Computed values

SrPbZrTiO6 [Pmm2] by r2SCAN => crystal density 6.516 g/cm³, average nearest-neighbor distance 2.065 Å, a-axis lattice constant 5.658 Å, unit-cell edge length b 5.679 Å, c-axis length 4.203 Å, average distance from Pb to its 4 nearest neighbors 2.554 Å
Ti2TaVO8 [Pmm2] by PBEsol => crystal density 3.683 g/cm³, average nearest-neighbor distance 1.859 Å, a-axis lattice constant 3.884 Å, unit-cell edge length b 6.114 Å, c-axis length 8.651 Å, average distance from V to its 5 nearest neighbors 1.901 Å
Ag2NbAsO6 [R32] by r2SCAN => crystal density 5.497 g/cm³, average nearest-neighbor distance 1.859 Å, a-axis lattice constant 5.880 Å, c-axis length 14.51 Å, average distance from As to its 3 nearest neighbors 1.670 Å, average distance from Nb to its 3 nearest neighbors 1.806 Å
ordered Ga2Se0.5STe1.5 [Cm] by PBE+D3(BJ) => crystal density 5.689 g/cm³, average nearest-neighbor distance 2.570 Å, a-axis lattice constant 15.06 Å, unit-cell edge length b 3.787 Å, c-axis length 8.290 Å, β (conventional cell) 96.58 deg
LaPdPt4 [Cmmm] by PBEsol => crystal density 15.58 g/cm³, average nearest-neighbor distance 2.748 Å, a-axis lattice constant 5.370 Å, unit-cell edge length b 9.311 Å, c-axis length 4.372 Å, average distance from Pd to its 6 nearest neighbors 2.687 Å
MgPbO2 [P4mm] by r²SCAN+rVV10 => crystal density 6.236 g/cm³, average nearest-neighbor distance 2.127 Å, average distance from Mg to its 4 nearest neighbors 1.992 Å
ordered Hf0.25Zr0.25Ti0.5O2 [C222] by PBEsol => crystal density 5.389 g/cm³, average nearest-neighbor distance 1.979 Å, a-axis lattice constant 5.491 Å, unit-cell edge length b 10.08 Å, c-axis length 5.492 Å, average distance from Hf to its 6 nearest neighbors 2.055 Å
ordered Hf0.5Zr0.5Ge0.5Si1.5N4 [Pm] by PBEsol => crystal density 5.146 g/cm³, average nearest-neighbor distance 1.808 Å, a-axis lattice constant 7.772 Å, unit-cell edge length b 3.100 Å, c-axis length 7.897 Å, β (conventional cell) 114.0 deg
In6As2Sb3P [Cm] by PBE => crystal density 6.385 g/cm³, average nearest-neighbor distance 2.782 Å, a-axis lattice constant 6.104 Å, unit-cell edge length b 5.862 Å, c-axis length 17.95 Å, β (conventional cell) 90.77 deg
ordered Sn0.25Si0.75 [I-42d] by PBEsol => crystal density 4.682 g/cm³, average nearest-neighbor distance 2.549 Å, a-axis lattice constant 7.137 Å, c-axis length 5.653 Å, average distance from Sn to its 6 nearest neighbors 2.795 Å, average distance from Si to its 6 nearest neighbors 2.666 Å
ordered Hg0.6Zn0.2Cd0.2Se0.2Te0.8 [Cm] by r2SCAN => crystal density 6.949 g/cm³, average nearest-neighbor distance 2.703 Å, a-axis lattice constant 23.47 Å, unit-cell edge length b 4.524 Å, c-axis length 6.401 Å, β (conventional cell) 105.7 deg
ordered Sn0.25Ge0.75O2 [C2] by PBEsol => crystal density 4.185 g/cm³, average nearest-neighbor distance 1.774 Å, a-axis lattice constant 6.991 Å, unit-cell edge length b 7.000 Å, c-axis length 7.533 Å, β (conventional cell) 90.13 deg
Al2GaNb3N8 [Pm] by PBE => crystal density 4.367 g/cm³, average nearest-neighbor distance 1.913 Å, a-axis lattice constant 8.134 Å, unit-cell edge length b 3.311 Å, c-axis length 8.205 Å, β (conventional cell) 117.7 deg
ordered Al0.5Ga3.5CO4 [P1] by PBEsol => crystal density 4.554 g/cm³, average nearest-neighbor distance 1.862 Å, a-axis lattice constant 5.298 Å, unit-cell edge length b 5.301 Å, c-axis length 9.338 Å, average distance from Al to its 4 nearest neighbors 1.841 Å
AuCu2AsSe2S2 [Cmm2] by PBE => crystal density 5.900 g/cm³, average nearest-neighbor distance 2.360 Å, a-axis lattice constant 7.902 Å, unit-cell edge length b 7.990 Å, c-axis length 5.537 Å, average distance from S to its 4 nearest neighbors 2.357 Å
BAl3N4 [Cm] by PBE => crystal density 3.251 g/cm³, average nearest-neighbor distance 1.747 Å, a-axis lattice constant 10.97 Å, unit-cell edge length b 2.999 Å, c-axis length 10.38 Å, β (conventional cell) 117.9 deg
MgCd2Zn3O6 [R3] by PBEsol => crystal density 5.713 g/cm³, average nearest-neighbor distance 1.997 Å, a-axis lattice constant 5.798 Å, c-axis length 16.21 Å, average distance from Mg to its 4 nearest neighbors 1.958 Å, average distance from Cd to its 4 nearest neighbors 2.161 Å
Te2S [C2] by PBE+D3(BJ) => crystal density 5.766 g/cm³, average nearest-neighbor distance 2.560 Å, a-axis lattice constant 7.106 Å, unit-cell edge length b 4.247 Å, c-axis length 5.484 Å, β (conventional cell) 91.03 deg
FeTaO4 [Cmcm] by r2SCAN => crystal density 6.407 g/cm³, average nearest-neighbor distance 1.869 Å, a-axis lattice constant 5.813 Å, unit-cell edge length b 8.670 Å, c-axis length 6.187 Å, average distance from Ta to its 4 nearest neighbors 1.862 Å
GeLu2TiO6 [R3] by LDA => crystal density 7.653 g/cm³, average nearest-neighbor distance 1.979 Å, a-axis lattice constant 5.332 Å, c-axis length 14.97 Å, average distance from Lu to its 6 nearest neighbors 2.195 Å
In2B2As3P [Fmm2] by PBE => crystal density 5.230 g/cm³, average nearest-neighbor distance 2.234 Å, a-axis lattice constant 7.425 Å, unit-cell edge length b 7.515 Å, c-axis length 11.54 Å, average distance from As to its 2 nearest neighbors 2.206 Å
IrRhPt2O8 [Pmmm] by PBE => crystal density 10.19 g/cm³, average nearest-neighbor distance 1.986 Å, a-axis lattice constant 3.191 Å, unit-cell edge length b 6.441 Å, c-axis length 6.451 Å, average distance from Rh to its 6 nearest neighbors 2.015 Å
In2S2Te [C2] by PBE => crystal density 5.335 g/cm³, average nearest-neighbor distance 2.645 Å, a-axis lattice constant 12.00 Å, unit-cell edge length b 6.981 Å, c-axis length 7.341 Å, β (conventional cell) 121.5 deg
Hf2ZrSnO8 [P1] by PBEsol => crystal density 8.299 g/cm³, average nearest-neighbor distance 2.041 Å, a-axis lattice constant 5.104 Å, unit-cell edge length b 5.125 Å, c-axis length 5.365 Å, average distance from Zr to its 7 nearest neighbors 2.159 Å
Mo2Au [P-3m1] by PBE => crystal density 13.02 g/cm³, average nearest-neighbor distance 2.741 Å, a-axis lattice constant 4.549 Å, c-axis length 5.534 Å, average distance from Mo to its 8 nearest neighbors 2.774 Å, average distance from Au to its 8 nearest neighbors 2.799 Å
ordered In2Sc0.5Al0.5AsN2 [P3m1] by PBEsol => crystal density 5.734 g/cm³, average nearest-neighbor distance 2.210 Å, a-axis lattice constant 3.608 Å, c-axis length 18.93 Å, average N nearest-neighbor distance 2.138 Å, average As nearest-neighbor distance 2.529 Å
CaCdBi4O12 [Pm] by r2SCAN => crystal density 7.639 g/cm³, average nearest-neighbor distance 2.116 Å, a-axis lattice constant 5.556 Å, unit-cell edge length b 8.004 Å, c-axis length 5.770 Å, β (conventional cell) 90.33 deg
BaSr2Sn3O9 [P-3m1] by r2SCAN => crystal density 6.574 g/cm³, average nearest-neighbor distance 2.204 Å, a-axis lattice constant 5.786 Å, c-axis length 7.080 Å, average distance from Ba to its 12 nearest neighbors 2.911 Å, average distance from Sr to its 12 nearest neighbors 2.883 Å
ordered CdSe0.5S0.5 [P-4m2] by PBE => crystal density 4.992 g/cm³, average nearest-neighbor distance 2.607 Å, average distance from Se to its 4 nearest neighbors 2.670 Å, average distance from S to its 4 nearest neighbors 2.587 Å
Hf3SnSe3S5 [Cm] by PBE+D3(BJ) => crystal density 6.318 g/cm³, average nearest-neighbor distance 2.576 Å, a-axis lattice constant 12.72 Å, unit-cell edge length b 7.382 Å, c-axis length 5.885 Å, β (conventional cell) 90.33 deg
SrHfSi3O9 [P-6c2] by r2SCAN => crystal density 4.317 g/cm³, average nearest-neighbor distance 1.724 Å, a-axis lattice constant 6.617 Å, c-axis length 10.03 Å, average distance from Sr to its 6 nearest neighbors 2.646 Å
NbMo3Co8 [P-4m2] by PBE => crystal density 9.617 g/cm³, average nearest-neighbor distance 2.463 Å, a-axis lattice constant 4.701 Å, c-axis length 6.658 Å, average distance from Nb to its 16 nearest neighbors 2.806 Å, average distance from Mo to its 16 nearest neighbors 2.783 Å